Crystal; Symmetry; System; Functional; Remark; Energy of substitution [eV]
Hf3N4; C2/m; Zr substituting for Hf (site 2 of 2), 1 in 12; HSE06; doubtful: it includes the strain energy of another functional's geometry; 0.27
HfZr3N2; Cmmm; Nb substituting for Hf, 1 in 4; PBEsol; -; 0.52
Zr5Ir3; P6_3/mcm; Hf on the Zr site (HfZr) (8-fold site), site fraction 1/20; r2SCAN; -; -0.07
Zr2NbSe6; -; Te substituting for Se (next to 1 Nb and 2 Zr) in a sheet, 1 in 18; PET-OMAD-S (machine-learned potential); -; 0.67
Zr2V3Al; R-3m; Si on the Al site (Si_Al), site fraction 1/4; GAM; -; -1.74
4Hc-TaSe2; P6_3mc; I on the Se site (ISe) (site 2 of 4), site fraction 1/24; HSE06+D3(BJ); doubtful: it includes the strain energy of another functional's geometry; -0.06
NbCoAl5; P4/mmm; Fe substituting for Co, 1 in 4; MS-B86bl; -; 0.53
Ba2LaRuO6; P-1; Sr substituting for La, 1 in 4; r²SCAN+D3(BJ); "not the ground state; doubtful: it includes the strain energy of another functional's geometry"; 3.04
PdAsS; P2_13; Br on the S site (BrS), site fraction 1/8; PBEsol; -; 0.76
ordered Cd0.75Zn0.25S0.25Se0.75; Amm2; Sb on the Zn site (SbZn), site fraction 1/4; r²SCAN+D3(BJ); -; 3.09
Au4In3Sn3; P3m1; Cu on the Au site (CuAu) (site 1 of 4), site fraction 1/12; PBEsol; -; 0.55
delafossite AgInO2; R-3m; Au substituting for In, 1 in 7; HSE06; doubtful: it includes the strain energy of another functional's geometry; 5.60